A phosphorus-on-selenium substitution (PSe) (site 1 of 2) in Tl2Hg3Se4 (C2/c) (1/16 substitution) was studied in DFT-LDA (remark: doubtful: it includes the strain energy of another functional's geometry), where its energy of substitution equals 1.29 eV.
Within r2SCAN+rVV10, Cr substituting for Nb in NbPt2 (Immm) (1 in 9) (remark: doubtful: it includes the strain energy of another functional's geometry) is found to have an energy of substitution of 1.44 eV.
Within MACE-MPA-0 (machine-learned potential), Au substituting for Ag (next to 3 Ga and 6 Sc) in ScAgGa (P31m) (1 in 9) is found to have an energy of substitution of -1.07 eV.
A zinc-on-gallium substitution (ZnGa) (next to 8 Ga, 2 La and 2 Sc) in LaScGa6 (P4/mmm) (1/24 substitution) was studied in r2SCAN+rVV10, where its energy of substitution equals 0.26 eV.
Within DFT (PBEsol), a zirconium-on-tungsten substitution (Zr(W)) in VWCr2 (P4/mmm) (1/8 substitution) is found to have an energy of substitution of 1.08 eV.
An iridium-on-hafnium substitution (IrHf) in Co2HfSi2 (I4/mmm) (1/5 substitution) was studied in r2SCAN+SOC, where its energy of substitution equals 3.50 eV.
Within HSE06+D3(BJ), an oxygen-on-fluorine substitution (OF) (site 4 of 6) in Ta2AgF12 (P-1) (1/24 substitution) (remark: doubtful: it includes the strain energy of another functional's geometry) is found to have an energy of substitution of 2.74 eV.
An oxygen-on-nitrogen substitution (ON) (site 5 of 6) in TaMo7N8 (Cm) (1/16 substitution) was studied in DFT (r2SCAN), where its energy of substitution equals -1.35 eV.
Within DFT (PBEsol), Mn substituting for Mg in MgTiFe4 (F-43m) (1 in 4) (remark: doubtful) is found to have an energy of substitution of 0.08 eV.
Nb substituting for Sb (6-fold site) in Sb4Te3 (R-3m) (1 in 28) was studied in DFT (PBEsol), where its energy of substitution equals 0.31 eV.
Within WC, a rhodium-on-silicon substitution (RhSi) in zinc-blende Si0.5Ge0.5 (1/16 substitution) (remark: doubtful: it includes the strain energy of another functional's geometry) is found to have an energy of substitution of 1.18 eV.
A phosphorus-on-sulfur substitution (PS) (site 5 of 7) in TaW3S7Se (Pm) (1/28 substitution) was studied in HSE06+D3(BJ) (remark: doubtful: it includes the strain energy of another functional's geometry), where its energy of substitution equals 2.23 eV.
A zirconium-on-calcium substitution (ZrCa) in Ca4AlSn3 (C2/c) (1/16 substitution) was studied in vdW-DF2 (remark: doubtful: it includes the strain energy of another functional's geometry), where its energy of substitution equals 1.61 eV.
Within PET-MAD-S 1.6 (machine-learned potential), a lead-on-sodium substitution (PbNa) in Na2CdBr4 (Cmmm) (1/8 substitution) is found to have an energy of substitution of 2.32 eV.
Within rev-vdW-DF2, a platinum-on-bismuth substitution (PtBi) (next to 3 S) in sulphotsumoite (Bi3Te2S) (1/18 substitution) (remark: doubtful: it includes the strain energy of another functional's geometry) is found to have an energy of substitution of 1.39 eV.
A ruthenium-on-calcium substitution (RuCa) in fluorite CaF2 (1/8 substitution) was studied in DFT (r2SCAN) (remark: doubtful: the run may have ended in a false, metastable or unconverged electronic or spin state), where its energy of substitution equals 9.23 eV.